Computed values

According to DFT-r2SCAN, Zr3Ni4Si2(10-10) surface [No. 189] (5.4 Å slab) has a DOS near EF (about ±0.2 eV) of 0.936 states/eV per atom.
According to DFT-HSE06, Nb2WMo(110) surface [No. 123] (9.0 Å slab) (remark: doubtful: it includes the strain energy of another functional's geometry) has a surface energy σ of 2.94 J m-2.
According to DFT-HSE06, the (010) surface of K2N2F [C2/m] (5.7 Å film) has a work function φ of 1.26 eV.
According to DFT-r2SCAN, a neutral missing Ba atom (VBa) (next to 6 As and 8 Pd) in Ba2Pd3As3 [No. 71] (32-atom host supercell) has a DOS near EF (about ±0.4 eV) of 0.429 states/eV per atom.
According to TM, Sc3PTe(010) surface [No. 11] (7.8 Å slab) (remark: doubtful: it includes the strain energy of another functional's geometry) has a surface energy σ of 1.46 J m-2.
According to DFT-HSE06, BaCaAu2(110) surface [No. 123] (8.0 Å slab) has a work function φ of 2.54 eV.
At the DFT-PBEsol level, In4GaP3Sb2 [No. 44] (remark: doubtful: it relaxed to a cell whose proportions differ from the given one's by over 8%) shows an average volume per atom of 27.7 Å3/atom.
At the DFT-PBEsol level, a W atom occupying a Te lattice site (WTe) in α-tellurium(IV) oxide [No. 92] (substitution level 1/8) shows a M_tot per cell of 2 Bohr magnetons.
According to DFT-HSE06, CuSbTe(110) surface [No. 62] (8.2 Å slab) has a calculated VBM–CBM gap of 1.01 eV.
According to DFT-r2SCAN, Cs4HgP2 [No. 166] has a conduction-band effective mass of 0.33 mₑ.
At the MGGAC level, a (100) slab of Pd7Cu5 (thickness ≈ 7 Å, indexed as {10-10} in the underlying hexagonal cell, Li substituted for the outermost Cu) shows a DOS near EF (about ±0.2 eV) of 1.150 states/eV per atom.
At the DFT-HSE06 level, hexagonal strontium nickelate [No. 194] shows a formation enthalpy of -1.73 eV per atom.
At the DFT (LDA) level, an atomically thin sheet of HfSnS2Te2 [No. 10] (1L) shows a DOS near EF (about ±0.2 eV) of 0.142 states/eV per atom.
At the r2SCAN+D3(BJ)-ATM level, the (10-10) surface of BaRh2In [P63/mmc] (4.0 Å film) shows a surface energy σ of 1.30 J m-2.
According to r2SCAN+rVV10, ScTeSe(010) surface [No. 63] (21.7 Å slab) (remark: doubtful) has a DOS near EF (about ±0.2 eV) of 0.557 states/eV per atom.
At the HSE06+D3 level, an atomically thin sheet of HfZrSnS6 [No. 146] (1L) shows an average nearest-neighbor distance of 2.549 Å, a geometric thickness (center to center of the outermost atoms) of 2.897 Å and a lattice parameter along the a axis of 6.326 Å.